{"formula": "TiN(100) (clean surface)", "case": "reaction [C4H9S]* + CCTBA → [C4H9S]Co2(CO)5(C6H10)* + CO (CCTBA = dicobalt hexacarbonyl tert-butylacetylene) at a full inhibitor layer of butanethiol (bound by BuSH → C4H9S* + ½ H2; 5.6 per nm²), less one molecule per cell,, surface cell area 1.78 nm², p = 10 Pa", "xc": "transition-state theory on optB88-vdW//r2SCAN+rVV10", "remark": "not checked against measurements; a structure isn't fully relaxed; from a constrained structure, not a true saddle; its electronic state is in doubt; the final products' energy is unknown; the reference layer relaxed to a lower form; with estimated vibrations", "log10 of the site-normalised net rate (s⁻¹) at 150 °C, parallel reactions not considered": -47.2, "log10 of the site-normalised net rate (s⁻¹) at 250 °C, parallel reactions not considered": -38.6, "log10 of the site-normalised net rate (s⁻¹) at 350 °C, parallel reactions not considered": -32.7}
{"formula": "hydroxylated wurtzite ZnO(0001) (5.6 bridging OH/nm²)", "case": "HfCl4 adsorbed on a full inhibitor layer of butanethiol (bound by BuSH + OH* → C4H9S* + H2O; 5.5 per nm²), less one molecule per cell,, 1.44 nm² surface unit cell", "xc": "transition-state theory on ωB97M-V//r2SCAN+rVV10", "remark": "not checked against measurements; the polar slab has an unscreened field; with estimated vibrations", "Arrhenius Ea for molecular desorption at 250 °C [eV]": 1.01, "lg(k_des/s⁻¹), molecular desorption, T = 150 °C": 5.9, "lg(k_des/s⁻¹), molecular desorption, T = 250 °C": 8.2, "lg(k_des/s⁻¹), molecular desorption, T = 350 °C": 9.8}
{"formula": "β-Si3N4(0001) with 6.0 OH and 6.0 NH per nm², carrying the product of O-H* + RuCpEt(CO)2 → O-Ru(C5H5)(CO)2* + C2H6", "case": "H2 adsorbed, 1.50 nm² cell, gas at 10 Pa", "xc": "transition-state theory on HSE06-D3(BJ)//r2SCAN+rVV10", "remark": "not checked against measurements; the slab has a lower form", "log10(θ) at adsorption-desorption equilibrium for the intact molecule, 250 °C, reactions ignored": -7.6}
{"formula": "bare Cu(111) surface", "case": "TiBr4 adsorbed on a full inhibitor layer of aniline (bound by aniline → C6H6N* + ½ H2; 5.4 per nm²), less one molecule per cell,, surface cell area 1.48 nm², p = 10 Pa", "xc": "transition-state theory on optB88-vdW//r2SCAN+rVV10", "remark": "not checked against measurements; with estimated vibrations", "log10(θ) at adsorption-desorption equilibrium for the intact molecule, 400 °C, reactions ignored": -9.4}